Simulation summary

Crystal, Space group, Case, Functional, Incompressibility [GPa]
ZrScZn4, "P6_3mc, No. 186", -, PBEsol, 105
LaCoGa2, "Cmcm, No. 63", -, PET-OMat-S (machine-learned potential), 78
InB2NSb2, "P3m1, No. 156", same cell size and shape as GaB2NSb2, PBEsol, 143
WNi3, "Pm-3n, No. 223", -, HSE06, 271
Hg2Zn2S3Te, "Cm, No. 8", -, Stillinger-Weber (force field), 71
SrNbAsO2, "P4/mmm, No. 123", -, MACE-MPA-0 (machine-learned potential), 122
In2Al4As5P, "P3m1, No. 156", same cell size and shape as Ga2Al4As5P, r2SCAN, 97
Hf3PbC2, "P6_3/mmc, No. 194", -, PET-MAD-S 1.6 (machine-learned potential), 150
Ba2AsH, "P4/nmm, No. 129", -, HSE06, 35
Co4PtNiAl2, "Cmmm, No. 65", -, MACE-MPA-0 (machine-learned potential), 173
Y5ScIr3Pd3, "Imm2, No. 44", -, MACE-MPA-0 (machine-learned potential), 113
NbCo, "Pnma, No. 62", -, PET-OMat-S (machine-learned potential), 193
Ir8Ni, I4/mmm, -, PET-OMat-S (machine-learned potential), 315
Ni2RhAl3, "P3m1, No. 156", -, r2SCAN, 158
V6NiPd, "Pm-3, No. 200", -, SevenNet-l3i5 (machine-learned potential), 194
cubic perovskite BaMoO3, -, -, PET-MAD-S 1.6 (machine-learned potential), 166
SrPt3B, "P4mm, No. 99", -, PBEsol, 166
CaIrIn2, "Cmcm, No. 63", -, PET-MAD-S 1.6 (machine-learned potential), 71
LiCd2GaSe4, I-4, -, LDA, 50
C2H8Cl2N4S2Zn, P-1, -, MACE-MPA-0+D3(BJ) (machine-learned potential), 13
MnB, "I4_1/amd, No. 141", -, r2SCAN, 249
Au2N2C2SO, "Pm, No. 6", -, r2SCAN+D3(BJ), 17
Li2Ti3TaO8, "P4_332, No. 212", -, PET-OMat-S (machine-learned potential), 111
Nb3IrNi3Si5, R3m, -, MACE-MPA-0 (machine-learned potential), 158